With r2SCAN meta-GGA, we obtain for Na<sub>3</sub>B<sub>3</sub>O<sub>4</sub>(OH)<sub>4</sub> (space group Cc, no. 9) a mean Bader basin volume (Na) of 8.9 Å³, a mean Bader basin volume (H) of 1.7 Å³, a mean Bader basin volume (B) of 1.3 Å³ and a mean Bader basin volume (O) of 16.4 Å³.